Fr2MgZnI6 (space group No. 164)
functional: DFT (r2SCAN)
cell length a: 8.327 Å
unit cell dimension c: 6.990 Å
ρ: 5.132 g/cm3
average distance from each atom to its closest neighbor: 3.135 Å